Computed values

When tetragonal Nb₇Cu [P4/mmm, no. 123] (constrained to the Nb₇Au lattice) is calculated with MACE-MPA-0 (machine-learned potential), the lowest optical phonon at the zone centre (negative if imaginary) is 106.2 cm⁻¹.